At the ωB97M-V//r2SCAN+rVV10 level, the etch step (*N)2SiF2 + H2O(g) → (*N)SiF2(OH) + *NH (H2O breaking the Si-N back bond; once the site has reacted with 1 HF; the site also has a dative bond to *NH2) on beta-Si3N4 (0001) surface bearing 6.0 NH2 and 6.0 NH per nm² (periodic surface cell, 1.50 nm² in area) (remark: not checked against measurements; other bonds change too) shows a ΔE (separated reactants → product, best site) of -1.25 eV. According to optB88-vdW//rev-vdW-DF2, the reaction Al(CH3CH(CH2)CH3)2(Cp)* → Al(CH3CH(CH2)CH3)2* + (Cp)* on Al/Ni-terminated NiAl(110) (remark: this method puts whole depositions too far uphill) has a surface reaction energy ΔE, each adsorbate in its own cell of -0.54 eV. According to rev-vdW-DF2, MoF5_ads + AlH2_ads → MoF4_ads + AlH2F_ads over Mo(110) (remark: this method puts whole depositions too far uphill) has a surface reaction energy ΔE, each adsorbate in its own cell of -1.44 eV. According to RPBE//rev-vdW-DF2, CH3* → CH2* + H* on the Sc/Si-terminated ScSi(010) surface (lattice constants c < a < b) (remark: not checked against measurements; the program warned about an electronic state) has a surface reaction energy ΔE, each adsorbate in its own cell of 0.77 eV. According to rev-vdW-DF2//r2SCAN+rVV10, the reaction Hf(NMe2)3* → Hf(NMe2)2* + NMe2* (further dissociation; following Hf(NMe2)4 → Hf(NMe2)3* + NMe2*; the grafted Hf is bonded to three O of the surface) on bare m-ZrO2(-111) (slab model with a 1.33 nm² lateral cell) (remark: not checked against measurements) has a reaction energy ΔE of 1.28 eV. At the rev-vdW-DF2//r2SCAN+rVV10 level, the reaction [C4H9O3P]H* + Hf(NMe2)4 → [C4H9O3P]Hf(NMe2)3* + HNMe2 (Hf(NMe2)4 = tetrakis(dimethylamido)hafnium) at a full inhibitor layer of butylphosphonic acid (bound by BuPO3H2 + OH* → PC4H10O3* + H2O; 5.6 per nm²), less one molecule per cell, on Cu2O(100) with 5.6×10¹⁴ cm⁻² bridging OH (copper native oxide model) (1.43 nm² of surface per supercell) (remark: not checked against measurements; a surface atom is drawn up, over an unknown barrier; its electronic state is in doubt; other bonds change too; the reference layer relaxed to a lower form) shows a ΔE_r for forming the adsorbed products from the non-interacting reactants of -0.25 eV and a reaction energy between isolated reactants and isolated products of 0.18 eV. At the PBE0-D3(BJ) on r2SCAN+rVV10 geometries level, the reaction Si-CH3 + HCl → Si-Cl + CH4 of one molecule with one Si-CH3 bond in organosilicate glass (SiCOH) with CH3/Si = 1 (Si22C22O33H66 model) (for one representative 1.84 Å Si–C bond, attacked Si coordinated by 3 O and 1 C, leaving C by 3 H and 1 Si, at 111°, 111° and 111° to the breaking bond) (remark: the same calculation in r2SCAN+rVV10 missed its lab check on reaction energies; the glass is a bond-switching model) shows a reaction energy (relative to the gas-phase molecule and pristine glass, by-product in the gas phase, negative if exothermic) of -1.05 eV. According to RPBE//rev-vdW-DF2, the reaction CH3C(CH2)NC* → CH3C(CH)NC* + H* on Ni/Si-terminated NiSi(111) (remark: not checked against measurements; the surface itself rearranges) has a surface reaction energy ΔE, each adsorbate in its own cell of 0.13 eV. According to HSE06-D3(BJ)//r2SCAN+rVV10, the reaction Cl* + H* → HCl(g) (recombinative desorption) at neighbouring atoms of two dimers in one row (Si-Cl and Si-H) on Si(001)-2×1:H (otherwise fully H-covered) at +3.0% in-plane strain (slab model with a 2.51 nm² lateral cell) (remark: not checked against measurements) has a reaction energy including product desorption of 3.10 eV, an E_rxn, adsorbed final state, no desorption of 2.83 eV and an energy required to desorb the gaseous product of 0.26 eV. At the r2SCAN+rVV10//rev-vdW-DF2 level, the reaction CH2* + O* → CH* + OH* on Ir(111) (remark: not checked against measurements) shows a surface reaction energy ΔE, each adsorbate in its own cell of -0.56 eV. According to RPBE//rev-vdW-DF2, on Ru(10-15), the step SiH2OC(CH3)(CHC(CH3)(O))(a) → acac(a) + SiH2(a) (acac: acetylacetonate) (remark: not checked against measurements) has a surface reaction energy ΔE, each adsorbate in its own cell of -0.55 eV. At the rev-vdW-DF2 level, the dissociation of adsorbed CH3O into adsorbed HCHO and H on Rh(211) (remark: not checked against measurements) shows a surface reaction energy ΔE, each adsorbate in its own cell of -0.07 eV. According to RPBE//rev-vdW-DF2, the reaction Ti(CH3CH(CH2)CH3)Br3* + H* → TiBr3* + CH3CH(CH3)CH3* on Al-terminated γ-TiAl(110) (remark: this method puts whole depositions too far uphill; may include the slab's own magnetism) has a surface reaction energy ΔE, each adsorbate in its own cell of -0.62 eV. According to optB88-vdW//rev-vdW-DF2, cyclo[CH(SiCl2)CHCHCHCH]* → cyclo[CH(SiCl)CHCHCHCH]* + Cl* on Si-terminated IrSi(011) (b < a < c) (remark: not checked against measurements) has a surface reaction energy ΔE, each adsorbate in its own cell of 0.06 eV. At the RPBE//rev-vdW-DF2 level, the reaction AlF2* → AlF* + F* on W(110) (remark: this method puts whole depositions too far uphill) shows a surface reaction energy ΔE, each adsorbate in its own cell of 0.27 eV. According to RPBE//rev-vdW-DF2, the bond-breaking step that turns adsorbed SiHCH2CHCH2 into adsorbed SiCH2CHCH2 plus hydrogen adatom on Co/Si-terminated CoSi2(110) (remark: not checked against measurements; the surface itself rearranges) has a surface reaction energy ΔE, each adsorbate in its own cell of 0.00 eV.